First-principles data

breaking of the Ge-O bond in a cluster model of GeO, Ge(OH)-OGeOH, on reaction with HF in the aqueous phase, with 3 extra explicit solvent waters and 1 molar etchant, a second alternative (associative) to the lowest-lying pathway found; PBE0-D3(BJ)/SMD//B3LYP-D4 (remark: this method missed its lab check; rough, as a constrained structure stands in for a saddle); Δ‡G at 25 °C (greatest increase from the reactants or any preceding local minimum) 28.3 kJ/mol
F⁻-mediated splitting of Ge(OH)-OGeOH (GeO model cluster) at its Ge–O bond under aqueous conditions, 3 extra explicit H2O, [etchant] = 1 M, associative pathway; r²SCAN-D4/SMD//B3LYP-D4 (remark: this method missed its lab check; counts from a minimum that may not be reached); overall free-energy barrier ΔG‡ (25 °C, largest climb from the reactants or any earlier minimum, even an off-pathway one) 65.4 kJ/mol; base-10 logarithm of the per-bond Eyring rate in s⁻¹ at 25 °C and an etchant concentration of 1 mol L⁻¹ 1.3
reaction in water in which H₂O₂ oxidizes the Si–H bond of SiH(SiH₃)₂–H (a molecular model of silicon), 1 further explicit water, etchant at 1 mol/L, an alternative to the lowest path found, one-step oxidation; DLPNO-CCSD(T)/CBS//B3LYP-D4 plus ωB97M-V/SMD solvation (remark: this method missed its lab check); Δ‡G at 25 °C (greatest increase from the reactants or any preceding local minimum) 164.8 kJ/mol
the aqueous cleavage of the Si-O bond of SiF3-OH by H2PO4⁻, 3 further explicit waters, etchant at 1 mol/L, associative path; LC-ωPBE-D3(BJ)/SMD//B3LYP-D4 (remark: this method missed its lab check); Δ‡G at 25 °C (greatest increase from the reactants or any preceding local minimum) 48.3 kJ/mol; base-10 logarithm of the per-bond Eyring rate in s⁻¹ at 25 °C and an etchant concentration of 1 mol L⁻¹ 4.3
the aqueous cleavage of the Si-N bond of SiF3-N(SiH3)2 (a cluster model of silicon nitride) by HF with H3PO4, 3 further explicit waters, etchant at 1 mol/L, its parts already together, associative path; LC-ωPBE-D3(BJ)/SMD//B3LYP-D4 (remark: this method missed its lab check; another of the molecules may react from a side branch more easily; ωB97M-V's Si-N barriers are far below those from measured etch rates); Δ‡G at 25 °C (greatest increase from the reactants or any preceding local minimum) 33.5 kJ/mol; base-10 logarithm of the per-bond Eyring rate in s⁻¹ at 25 °C and a pre-associated etchant concentration of 1 mol L⁻¹ 6.9
aqueous oxidation of the Si-Si bond of SiF-Si across the dimer of a nine-atom cage cut from Si(100) and capped with H (a cluster model of silicon) by HO2⁻, stepwise oxidative pathway, 1 M etchant, 3 added explicit waters; ωB97M-V/C-PCM//B3LYP-D4 (remark: this method missed its lab check; rough, as its top isn't a saddle); Δ‡G at 25 °C (greatest increase from the reactants or any preceding local minimum) 32.9 kJ/mol; base-10 logarithm of the per-bond Eyring rate in s⁻¹ at 25 °C and an etchant concentration of 1 mol L⁻¹ 7.0
the aqueous cleavage of the Si-Ge bond of Si(OH)F2-GeH3 (a cluster model of SiGe) by F⁻, 3 further explicit waters, etchant at 1 mol/L, an alternative to the lowest path found, associative path; r²SCAN-D4/SMD//B3LYP-D4 (remark: this method missed its lab check; ωB97M-V's barriers for Ge and SiGe are far above those from measured etch rates); Δ‡G at 25 °C (greatest increase from the reactants or any preceding local minimum) 53.6 kJ/mol
aqueous cleavage of the Hf-O bond of HfF₃-OSi(OH)₃ (a cluster model of a silicate of Hf) by acid hydrolysis with H₃O⁺, 1 M etchant, +3 explicit H2O, hydrolytic cleavage; LC-ωPBE-D3(BJ)/SMD//B3LYP-D4 (remark: this method missed its lab check; B3LYP-D4 and ωB97M-V disagree, so the saddle may be misplaced; the metal has fewer neighbors than in many solids, so may react far more easily than its film; the metal may hold too few waters; ωB97M-V's barriers on metals are below measured ones; forms with a further bridge, which can be much lower, were left out); Δ‡G at 25 °C (greatest increase from the reactants or any preceding local minimum) 19.5 kJ/mol; base-10 logarithm of the per-bond Eyring rate in s⁻¹ at 25 °C and an etchant concentration of 1 mol L⁻¹ 9.4
breaking of the Zr-O bond in a cluster model of ZrO₂, Zr(OH)₃-OZr(OH)₃, on reaction with HF in the aqueous phase, extra explicit waters: 2, etchant: 1 M, path: new group binds to the metal first; ωB97M-V/C-PCM//B3LYP-D4 (remark: this method missed its lab check; the metal has fewer neighbors than in many solids, so may react far more easily than its film; the metal may hold too few waters; ωB97M-V's barriers on metals are below measured ones; forms with a further bridge, which can be much lower, were left out); Δ‡G at 25 °C (greatest increase from the reactants or any preceding local minimum) 73.6 kJ/mol; base-10 logarithm of the per-bond Eyring rate in s⁻¹ at 25 °C and an etchant concentration of 1 mol L⁻¹ -0.1
the aqueous cleavage of the Si-N bond of SiF3-NHSi(NH2)3 (a cluster model of silicon nitride) by HF, 3 further explicit waters, etchant at 1 mol/L, an alternative to the lowest path found, associative path; r²SCAN-D4/SMD//B3LYP-D4 (remark: this method missed its lab check; ωB97M-V's Si-N barriers are far below those from measured etch rates); Δ‡G at 25 °C (greatest increase from the reactants or any preceding local minimum) 46.3 kJ/mol
the aqueous cleavage of the Si-O bond of Si(OH)2F-OSiH3 (a cluster model of SiO2) by H3PO4 with H3O⁺, 3 further explicit waters, etchant at 1 mol/L, its parts already together, associative path; ωB97M-V/C-PCM//B3LYP-D4 (remark: this method missed its lab check); Δ‡G at 25 °C (greatest increase from the reactants or any preceding local minimum) 79.5 kJ/mol; base-10 logarithm of the per-bond Eyring rate in s⁻¹ at 25 °C and a pre-associated etchant concentration of 1 mol L⁻¹ -1.1
the aqueous oxidation of the Ge-Si bond of GeH2-Si on an edge of a ten-atom cage cut from silicon and capped with H, as on a (100) face, with Si elsewhere (a cluster model of SiGe) by H2O2, 3 further explicit waters, etchant at 1 mol/L, multistep oxidation; LC-ωPBE-D3(BJ)/SMD//B3LYP-D4 (remark: this method missed its lab check; ωB97M-V's barriers for Ge and SiGe are far above those from measured etch rates); Δ‡G at 25 °C (greatest increase from the reactants or any preceding local minimum) 157.5 kJ/mol; base-10 logarithm of the per-bond Eyring rate in s⁻¹ at 25 °C and an etchant concentration of 1 mol L⁻¹ -14.8